Calculated properties

| compound | symmetry | functional | result |
|---|---|---|---|
| CaPdSb | Pnma | r²SCAN | ρ × λ (worst axis) 28.6 ×10⁻¹⁶ Ω m² |
| Ba3SrTi4O12 | I4mm | GW (G0W0@r2SCAN) | calculated E_gap 3.56 eV |